DFT results

HSE06 run on Rb3NaW2O8 (P-3m1, No. 164) finished: theoretical E_g = 6.49 eV
r²SCAN+rVV10 shifted to the HSE06 gap run on Ba2CuAgSb2 (P-6m2, No. 187) finished: refractive index in the long-wavelength limit = 3.48, electronic part of the relative permittivity (ε_el) = 12.1, refractive index n (λ = 589 nm) = 4.63, birefringence Δn at long wavelengths = 0.648, birefringence at 589 nm = 0.523, photon energy hν at the 1 per micron onset of direct absorption = 1.17 eV
r2SCAN run on Zr6MoBi2 (P-62m, No. 189) finished: abs. cross section per particle volume (small sphere in water, 400–700 nm) = 13 μm²/μm³, abs. cross section per particle volume (small sphere in water, 700–1350 nm) = 4.7 μm²/μm³
HSE06 run on KYP2O7 (potassium yttrium pyrophosphate) (Cmcm, No. 63) finished: theoretical direct band gap = 7.11 eV, theoretical E_g (with SOC) = 7.11 eV